DFT results

compound  symmetry  method  D(E) averaged from about 0.4 eV below to about 0.4 eV above EF [states/eV per atom]
TaW2N3  P63mc  r²SCAN  0.652
Ca2La4Pd3Pt3  I4/mmm  r²SCAN  0.530